Relaxed structures from a DFT study of B on Ga's site at the Sb core of the 90° Shockley partial in GaSb (F-43m)

They can include metastable forms and reference structures, such as a clean host or a free molecule. Learned potentials proposed many of the starting structures, and made any amorphous part.

The host alone in the dipole's cell (288 Ga and 288 Sb atoms), relaxed in r2SCAN:
576
Lattice="21.2393 -21.3152 0.0118 23.7565 21.3152 -0.032 0 0 17.3492" pbc="T T T"
Sb 22.12 -18.207 0.012
Ga 24.596 -17.31 0.011
Sb 24.489 -14.653 0.008
Sb 16.975 -14.637 0.01
Ga 19.485 -13.749 0.013
Ga 26.956 -13.72 0.001
Sb 11.882 -11.095 0.021
Sb 19.445 -11.087 0.009
Sb 26.921 -11.079 -0.001
Ga 21.955 -10.206 0.006
Sb 29.427 -7.565 -0.005
Sb 21.985 -7.546 0.007
Ga 24.493 -6.656 0.002
Ga 31.918 -6.703 0.016
Ga 9.304 -6.62 0.017
Ga 16.984 -6.646 0
Sb 31.966 -4.052 0.015
Sb 9.213 -3.956 0.018
Sb 24.611 -3.995 0.002
Ga 4.148 -3.102 0.018
Ga 19.656 -3.108 0
Ga 27.121 -3.097 -0.006
Sb 20.011 -0.46 0.001
Ga 1.228 0.449 0.035
Sb 22.853 3.104 -0.003
Sb 38.35 3.063 0.005
Sb 15.516 3.233 -0.001
Ga 25.377 4.012 -0.004
Ga 40.847 4.019 -0.01
Ga 17.994 4.054 0.001
Sb 33.097 6.605 0.023
Sb 18.065 6.686 0.004
Sb 25.498 6.668 -0.002
Ga 28.02 7.549 0.002
Ga 35.628 7.525 -0.006
Ga 20.549 7.564 -0.003
Sb 20.573 10.21 0.001
Sb 28.062 10.212 -0.002
Ga 15.608 11.044 0.025
Ga 23.059 11.109 -0.008
Ga 30.58 11.099 0.012
Sb 23.022 13.764 -0.01
Sb 30.555 13.768 -0.005
Ga 18.053 14.573 -0.015
Ga 25.514 14.657 -0.012
Sb 25.408 17.314 -0.019
Ga 20.402 18.182 -0.017
Sb 3.771 -0.447 0.099
Ga 8.6 0.428 0.077
Ga 33.073 3.912 0.069
Sb 15.583 13.681 0.067
Ga 34.466 -3.263 0.188
Ga 14.949 0.673 0.341
Sb 34.985 -0.683 0.694
Ga 12.659 0.661 1.338
Sb 37.623 -0.656 1.918
Sb 13.229 -3.86 2.002
Sb 11.878 3.152 2.022
Sb 30.626 -11.101 2.143
Ga 13.175 -6.548 2.094
Ga 15.859 -3.046 2.142
Sb 31.103 -0.498 2.122
Ga 26.278 0.461 2.093
Ga 42.511 0.472 2.139
Ga 7.031 4.053 2.12
Ga 14.287 4.146 2.132
Ga 9.417 7.588 2.095
Sb 21.652 17.288 2.15
Ga 24.12 18.194 2.147
Sb 18.388 -18.192 2.178
Ga 20.879 -17.293 2.182
Sb 20.753 -14.641 2.177
Sb 28.19 -14.624 2.152
Ga 15.658 -13.794 2.18
Ga 23.247 -13.756 2.173
Sb 15.652 -11.106 2.171
Sb 23.202 -11.101 2.17
Ga 33.126 -10.289 2.159
Ga 10.623 -10.161 2.193
Ga 18.177 -10.207 2.18
Ga 25.692 -10.204 2.171
Sb 33.113 -7.663 2.165
Sb 25.716 -7.552 2.169
Sb 10.635 -7.464 2.18
Sb 18.213 -7.534 2.187
Ga 20.741 -6.658 2.178
Ga 28.209 -6.674 2.161
Sb 5.456 -3.968 2.195
Sb 20.866 -3.995 2.184
Sb 28.303 -4.017 2.162
Ga 38.004 -3.271 2.167
Ga 30.797 -3.156 2.187
Ga 23.392 -3.094 2.168
Ga 7.963 -3.021 2.231
Sb 16.413 -0.431 2.243
Sb 23.728 -0.444 2.151
Ga 18.904 0.446 2.202
Ga 5.083 0.457 2.25
Sb 4.595 3.1 2.169
Sb 19.148 3.102 2.172
Sb 26.635 3.107 2.152
Ga 36.935 3.861 2.167
Ga 21.643 4.001 2.169
Ga 29.206 3.969 2.16
Sb 29.295 6.643 2.162
Sb 36.885 6.57 2.156
Sb 21.762 6.656 2.166
Sb 14.351 6.755 2.168
Ga 31.84 7.506 2.205
Ga 16.846 7.559 2.174
Ga 24.259 7.563 2.166
Sb 16.854 10.191 2.188
Sb 24.303 10.222 2.165
Sb 31.868 10.201 2.178
Ga 19.329 11.086 2.17
Ga 26.808 11.117 2.165
Sb 19.29 13.733 2.169
Sb 26.787 13.779 2.16
Ga 21.763 14.636 2.16
Ga 29.295 14.683 2.167
Sb 23.773 20.853 2.158
Ga 35.587 -6.817 2.276
Sb 34.288 3.01 2.291
Sb 35.561 -4.186 2.376
Sb 7.674 -0.358 2.415
Ga 33.549 0.444 2.611
Sb 12.669 -0.38 3.87
Ga 12.08 -2.975 4.226
Sb 41.227 -0.464 4.244
Ga 29.871 0.449 4.242
Ga 38.653 0.452 4.201
Ga 10.673 4.105 4.22
Sb 10.656 6.734 4.249
Sb 22.129 -18.203 4.349
Sb 16.971 -14.651 4.342
Sb 24.482 -14.656 4.343
Ga 19.484 -13.761 4.343
Ga 26.96 -13.768 4.336
Sb 19.448 -11.1 4.341
Sb 26.907 -11.123 4.335
Ga 29.389 -10.254 4.319
Ga 14.395 -10.158 4.329
Ga 21.957 -10.216 4.339
Sb 21.99 -7.557 4.339
Sb 29.381 -7.622 4.329
Sb 14.411 -7.464 4.303
Ga 31.881 -6.851 4.333
Ga 24.492 -6.658 4.336
Sb 31.881 -4.234 4.33
Sb 24.609 -4.001 4.331
Ga 19.621 -3.085 4.349
Ga 27.113 -3.107 4.327
Sb 27.383 -0.453 4.303
Ga 1.248 0.459 4.327
Sb 15.436 3.099 4.276
Sb 22.868 3.105 4.333
Sb 38.319 3.096 4.32
Sb 8.206 3.226 4.323
Ga 17.921 3.983 4.334
Ga 25.393 4.007 4.324
Ga 40.843 4.005 4.307
Sb 18.035 6.637 4.341
Sb 25.514 6.671 4.327
Ga 20.522 7.531 4.333
Ga 35.629 7.509 4.335
Ga 13.127 7.598 4.335
Ga 28.037 7.563 4.326
Sb 13.118 10.22 4.34
Sb 20.559 10.183 4.333
Sb 28.087 10.236 4.327
Ga 23.044 11.092 4.334
Ga 30.611 11.145 4.337
Sb 23.01 13.748 4.33
Sb 30.621 13.834 4.328
Ga 18.053 14.595 4.347
Ga 25.5 14.642 4.326
Sb 25.385 17.297 4.318
Ga 20.409 18.199 4.314
Ga 24.605 -17.305 4.351
Sb 11.882 -11.106 4.354
Ga 16.958 -6.607 4.353
Ga 9.388 -6.498 4.358
Sb 39.217 -4.073 4.361
Sb 17.047 -3.935 4.363
Sb 9.413 -3.788 4.359
Ga 4.114 -3.117 4.351
Sb 3.756 -0.458 4.351
Sb 19.99 -0.439 4.423
Ga 15.154 0.427 4.391
Ga 22.54 0.454 4.359
Sb 30.434 3.064 4.357
Sb 33.092 6.594 4.406
Ga 15.619 11.03 4.366
Sb 15.603 13.657 4.407
Ga 34.29 -3.29 4.541
Ga 33.055 3.898 4.466
Ga 8.789 0.659 4.689
Sb 33.801 -0.696 5.066
Ga 11.072 0.649 5.693
Sb 31.151 -0.67 6.261
Sb 37.665 -0.505 6.433
Ga 42.492 0.456 6.419
Sb 11.819 3.138 6.369
Ga 9.428 7.572 6.439
Sb 18.361 -18.204 6.513
Ga 20.859 -17.308 6.516
Sb 20.741 -14.652 6.517
Sb 28.188 -14.615 6.52
Ga 23.237 -13.769 6.514
Ga 15.706 -13.742 6.51
Sb 15.676 -11.071 6.494
Sb 23.191 -11.112 6.512
Sb 30.631 -11.106 6.485
Ga 33.117 -10.254 6.52
Ga 10.623 -10.167 6.522
Ga 18.198 -10.196 6.508
Ga 25.68 -10.221 6.502
Sb 25.697 -7.571 6.506
Sb 33.109 -7.627 6.53
Sb 10.634 -7.471 6.523
Sb 18.231 -7.534 6.503
Ga 20.755 -6.658 6.506
Ga 28.19 -6.711 6.5
Ga 13.17 -6.553 6.493
Sb 28.253 -4.068 6.503
Sb 5.429 -4.003 6.509
Sb 20.879 -4 6.501
Sb 13.217 -3.861 6.482
Ga 30.742 -3.272 6.479
Ga 37.962 -3.17 6.509
Ga 23.406 -3.1 6.502
Ga 7.923 -3.049 6.507
Sb 23.753 -0.452 6.515
Ga 26.26 0.479 6.494
Sb 4.596 3.113 6.51
Sb 19.124 3.091 6.506
Sb 26.616 3.122 6.503
Ga 14.304 4.002 6.461
Ga 21.634 3.987 6.498
Ga 29.167 4.007 6.496
Ga 37.04 3.99 6.526
Ga 7.042 4.066 6.519
Sb 21.756 6.648 6.501
Sb 14.329 6.651 6.482
Sb 29.28 6.67 6.505
Sb 36.951 6.658 6.502
Ga 16.815 7.523 6.51
Ga 24.258 7.547 6.497
Ga 31.817 7.546 6.541
Sb 16.842 10.164 6.532
Sb 24.3 10.207 6.498
Sb 31.86 10.227 6.515
Ga 19.324 11.057 6.502
Ga 26.805 11.097 6.497
Sb 19.298 13.703 6.5
Sb 26.775 13.758 6.492
Ga 21.762 14.642 6.496
Ga 29.28 14.654 6.491
Sb 21.656 17.301 6.488
Ga 24.127 18.206 6.487
Sb 23.8 20.868 6.463
Ga 35.595 -6.804 6.58
Sb 35.567 -4.174 6.648
Ga 15.811 -3.005 6.555
Sb 7.335 -0.435 6.612
Ga 4.855 0.451 6.557
Ga 18.675 0.45 6.582
Sb 34.52 3.063 6.636
Sb 16.072 -0.346 6.739
Ga 35.238 0.49 6.945
Sb 11.071 -0.412 8.202
Ga 30.136 0.451 8.543
Sb 14.446 -7.515 8.639
Ga 11.711 -3.004 8.552
Sb 27.551 -0.456 8.596
Sb 41.385 -0.467 8.626
Ga 38.902 0.436 8.553
Sb 30.472 3.093 8.636
Ga 10.686 4.085 8.557
Sb 10.648 6.712 8.606
Ga 13.132 7.553 8.647
Sb 22.12 -18.207 8.687
Ga 24.596 -17.31 8.685
Sb 24.489 -14.653 8.682
Sb 16.975 -14.637 8.684
Ga 19.485 -13.749 8.687
Ga 26.956 -13.72 8.676
Sb 11.882 -11.095 8.695
Sb 19.445 -11.087 8.684
Sb 26.921 -11.079 8.674
Ga 14.406 -10.193 8.668
Ga 21.955 -10.206 8.68
Ga 29.412 -10.211 8.653
Sb 29.427 -7.565 8.669
Sb 21.985 -7.546 8.682
Ga 24.493 -6.656 8.677
Ga 31.918 -6.703 8.691
Ga 9.304 -6.62 8.692
Ga 16.984 -6.646 8.675
Sb 31.966 -4.052 8.69
Sb 39.207 -4.102 8.654
Sb 9.213 -3.956 8.693
Sb 17.105 -3.985 8.669
Sb 24.611 -3.995 8.677
Ga 4.148 -3.102 8.692
Ga 19.656 -3.108 8.675
Ga 27.121 -3.097 8.669
Sb 20.011 -0.46 8.676
Ga 1.228 0.449 8.709
Ga 22.523 0.457 8.658
Sb 8.268 3.106 8.658
Sb 22.853 3.104 8.672
Sb 38.35 3.063 8.679
Sb 15.516 3.233 8.673
Ga 33.073 3.912 8.744
Ga 25.377 4.012 8.671
Ga 40.847 4.019 8.664
Ga 17.994 4.054 8.675
Sb 33.097 6.605 8.698
Sb 18.065 6.686 8.679
Sb 25.498 6.668 8.673
Ga 28.02 7.549 8.677
Ga 35.628 7.525 8.669
Ga 20.549 7.564 8.672
Sb 13.124 10.18 8.657
Sb 20.573 10.21 8.676
Sb 28.062 10.212 8.673
Ga 15.608 11.044 8.699
Ga 23.059 11.109 8.667
Ga 30.579 11.099 8.687
Sb 15.583 13.681 8.742
Sb 23.022 13.764 8.664
Sb 30.555 13.768 8.67
Ga 18.053 14.573 8.659
Ga 25.514 14.657 8.662
Sb 25.409 17.314 8.655
Ga 20.402 18.182 8.658
Sb 3.771 -0.447 8.774
Ga 8.599 0.428 8.752
Ga 34.466 -3.263 8.863
Ga 14.948 0.673 9.015
Sb 34.985 -0.683 9.369
Ga 12.659 0.66 10.013
Sb 37.623 -0.656 10.593
Sb 13.229 -3.86 10.677
Sb 11.878 3.152 10.696
Sb 28.19 -14.624 10.827
Ga 23.247 -13.756 10.848
Sb 15.652 -11.106 10.846
Sb 23.202 -11.101 10.845
Sb 30.627 -11.101 10.818
Ga 33.126 -10.289 10.833
Ga 25.692 -10.204 10.846
Sb 33.113 -7.663 10.839
Sb 25.716 -7.552 10.844
Ga 28.209 -6.674 10.836
Ga 13.175 -6.548 10.769
Sb 28.303 -4.018 10.837
Ga 38.004 -3.271 10.842
Ga 23.392 -3.094 10.842
Ga 15.859 -3.045 10.817
Sb 31.103 -0.498 10.796
Sb 23.728 -0.444 10.826
Ga 26.279 0.461 10.767
Ga 42.512 0.472 10.814
Sb 4.595 3.1 10.843
Sb 19.148 3.101 10.847
Sb 26.635 3.107 10.826
Ga 36.934 3.861 10.841
Ga 21.643 4.001 10.844
Ga 29.206 3.969 10.835
Ga 7.031 4.053 10.795
Ga 14.288 4.145 10.807
Sb 29.295 6.643 10.837
Sb 36.885 6.57 10.83
Sb 21.762 6.656 10.841
Sb 14.351 6.755 10.842
Ga 9.417 7.588 10.77
Ga 16.845 7.559 10.849
Ga 24.259 7.563 10.841
Sb 24.303 10.222 10.84
Ga 19.329 11.086 10.845
Ga 26.808 11.117 10.839
Sb 19.29 13.732 10.844
Sb 26.787 13.779 10.835
Ga 21.763 14.635 10.835
Ga 29.295 14.683 10.842
Sb 21.652 17.288 10.824
Ga 24.12 18.194 10.822
Sb 23.773 20.853 10.833
Sb 18.388 -18.192 10.853
Ga 20.879 -17.293 10.856
Sb 20.753 -14.641 10.851
Ga 15.658 -13.794 10.854
Ga 10.623 -10.161 10.868
Ga 18.177 -10.208 10.855
Sb 10.635 -7.464 10.855
Sb 18.213 -7.535 10.861
Ga 20.741 -6.658 10.852
Sb 5.456 -3.968 10.87
Sb 20.866 -3.995 10.858
Ga 30.797 -3.156 10.862
Ga 7.963 -3.021 10.905
Sb 16.413 -0.431 10.917
Ga 18.904 0.446 10.877
Ga 5.083 0.456 10.925
Ga 31.84 7.506 10.88
Sb 16.854 10.191 10.863
Sb 31.868 10.201 10.853
Ga 35.587 -6.817 10.951
Sb 34.287 3.01 10.966
Sb 35.56 -4.186 11.051
Sb 7.675 -0.358 11.089
Ga 33.549 0.444 11.285
Sb 12.67 -0.38 12.545
Ga 12.08 -2.975 12.9
Sb 41.227 -0.464 12.919
Ga 29.871 0.449 12.916
Ga 38.653 0.452 12.876
Ga 10.673 4.105 12.895
Sb 10.656 6.734 12.923
Sb 22.129 -18.203 13.024
Ga 24.605 -17.305 13.025
Sb 16.971 -14.651 13.017
Sb 24.482 -14.657 13.017
Ga 19.484 -13.761 13.018
Ga 26.96 -13.769 13.01
Sb 11.882 -11.106 13.029
Sb 19.448 -11.1 13.016
Sb 26.907 -11.123 13.009
Ga 29.389 -10.254 12.993
Ga 14.395 -10.158 13.004
Ga 21.957 -10.216 13.014
Sb 21.99 -7.557 13.013
Sb 29.381 -7.622 13.004
Sb 14.411 -7.464 12.977
Ga 31.881 -6.851 13.007
Ga 24.492 -6.658 13.01
Ga 16.958 -6.607 13.028
Ga 9.388 -6.498 13.032
Sb 31.881 -4.234 13.005
Sb 39.217 -4.073 13.036
Sb 24.609 -4.001 13.006
Sb 17.047 -3.935 13.037
Sb 9.413 -3.788 13.034
Ga 4.114 -3.117 13.026
Ga 19.621 -3.085 13.023
Ga 27.113 -3.107 13.002
Sb 3.756 -0.458 13.026
Sb 27.383 -0.453 12.978
Ga 1.248 0.459 13.002
Ga 22.54 0.454 13.034
Sb 15.436 3.099 12.951
Sb 22.868 3.105 13.008
Sb 30.434 3.064 13.032
Sb 38.319 3.096 12.994
Sb 8.206 3.226 12.998
Ga 17.922 3.983 13.009
Ga 25.393 4.007 12.998
Ga 40.843 4.005 12.982
Sb 18.034 6.636 13.015
Sb 25.514 6.671 13.002
Ga 20.522 7.531 13.008
Ga 35.629 7.509 13.01
Ga 13.127 7.598 13.009
Ga 28.037 7.563 13.001
Sb 13.118 10.22 13.015
Sb 20.559 10.183 13.008
Sb 28.087 10.236 13.002
Ga 15.619 11.03 13.04
Ga 23.044 11.092 13.008
Ga 30.611 11.145 13.011
Sb 23.01 13.748 13.004
Sb 30.621 13.834 13.003
Ga 18.053 14.595 13.022
Ga 25.5 14.642 13.001
Sb 25.385 17.297 12.993
Ga 20.409 18.2 12.988
Sb 19.99 -0.439 13.097
Ga 15.154 0.427 13.065
Ga 33.056 3.898 13.141
Sb 33.091 6.594 13.081
Sb 15.603 13.657 13.082
Ga 34.29 -3.29 13.216
Ga 8.789 0.659 13.364
Sb 33.802 -0.695 13.741
Ga 11.072 0.649 14.367
Sb 31.151 -0.67 14.936
Sb 11.819 3.138 15.044
Sb 37.665 -0.504 15.108
Ga 42.492 0.456 15.094
Ga 14.303 4.002 15.136
Ga 9.428 7.572 15.113
Sb 23.8 20.868 15.138
Sb 18.361 -18.204 15.187
Ga 20.859 -17.308 15.191
Sb 20.741 -14.652 15.191
Sb 28.188 -14.615 15.195
Ga 23.237 -13.769 15.189
Ga 15.706 -13.742 15.185
Sb 15.676 -11.071 15.169
Sb 23.191 -11.112 15.187
Sb 30.631 -11.106 15.16
Ga 33.117 -10.254 15.195
Ga 10.623 -10.167 15.197
Ga 18.198 -10.196 15.182
Ga 25.68 -10.221 15.176
Sb 25.697 -7.571 15.18
Sb 33.109 -7.627 15.204
Sb 10.634 -7.471 15.197
Sb 18.231 -7.534 15.177
Ga 20.755 -6.658 15.18
Ga 28.19 -6.711 15.175
Ga 13.17 -6.553 15.168
Sb 28.253 -4.068 15.178
Sb 5.429 -4.003 15.184
Sb 20.88 -4 15.176
Sb 13.217 -3.862 15.156
Ga 30.742 -3.271 15.154
Ga 37.962 -3.17 15.184
Ga 23.406 -3.1 15.177
Ga 7.923 -3.049 15.181
Ga 15.811 -3.006 15.23
Sb 23.753 -0.452 15.19
Ga 4.855 0.451 15.232
Ga 26.26 0.479 15.168
Sb 4.596 3.113 15.184
Sb 19.124 3.091 15.181
Sb 26.616 3.122 15.178
Ga 21.634 3.987 15.172
Ga 29.167 4.007 15.171
Ga 37.04 3.99 15.201
Ga 7.042 4.066 15.194
Sb 21.756 6.648 15.176
Sb 14.329 6.651 15.157
Sb 29.28 6.67 15.18
Sb 36.951 6.658 15.177
Ga 16.815 7.523 15.184
Ga 24.258 7.547 15.171
Ga 31.817 7.546 15.216
Sb 16.842 10.164 15.207
Sb 24.3 10.207 15.173
Sb 31.86 10.227 15.19
Ga 19.324 11.057 15.177
Ga 26.805 11.097 15.171
Sb 19.298 13.702 15.174
Sb 26.775 13.758 15.167
Ga 21.762 14.642 15.17
Ga 29.28 14.653 15.165
Sb 21.656 17.301 15.162
Ga 24.127 18.206 15.161
Ga 35.595 -6.804 15.255
Sb 35.567 -4.174 15.323
Sb 7.335 -0.434 15.287
Ga 18.675 0.45 15.257
Sb 34.52 3.063 15.311
Sb 16.072 -0.347 15.413
Ga 35.238 0.49 15.62
Sb 11.071 -0.412 16.877
Ga 11.712 -3.004 17.227
Ga 38.902 0.436 17.227
Ga 30.136 0.451 17.218
Ga 10.686 4.085 17.232
Ga 14.406 -10.193 17.342
Ga 29.412 -10.211 17.328
Sb 14.446 -7.515 17.314
Sb 39.207 -4.102 17.328
Sb 17.105 -3.985 17.344
Sb 27.551 -0.456 17.27
Sb 41.385 -0.467 17.3
Ga 22.523 0.457 17.333
Sb 8.268 3.106 17.332
Sb 30.472 3.093 17.311
Sb 10.648 6.712 17.281
Ga 13.132 7.553 17.322
Sb 13.124 10.18 17.331
